DFT results

compound; system; theory; remark; result
(10-10) surface of GaN with one NH2 group bound to each outermost gallium atom and one hydrogen atom to each outermost nitrogen atom; "Ga atom (in CH5GaN; bonded to N and C, and to 2 N of the surface) of the adsorbed product of the step N-GaMe2* + NH3 → N-GaMe(NH2)* + CH4 (earlier: GaMe3 binds at N-H and loses Me as CH4), coverage 1.01 per nm²"; r2SCAN ΔSCF on r2SCAN+rVV10 geometries; "its lab check passed, but had no case like this; the product may have lower forms"; "Ga 2p3/2 relative binding energy (substrate line set to zero) 0.07 eV; initial-state contribution to the Ga 2p3/2 core-level shift relative to the substrate peak -0.31 eV; final-state term of ΔE_B(Ga 2p3/2) relative to the substrate peak 0.38 eV"
bare β-Ga2O3(010); "surface Ga atom (bonded to 3 O, and to C of the adsorbate; 0.1 Å above the adsorbate-free surface's top heavy atom) beside reacted GaMe3 (split into C2H6Ga (on O) and CH3 (on Ga)), coverage 0.73 per nm²"; PBEsol ΔSCF on r2SCAN+rVV10 geometries; "its lab check passed, but had no case like this; the surface is metastable, as it has a lower form; other products may be lower"; Ga 2p3/2 relative binding energy (substrate line set to zero) -0.38 eV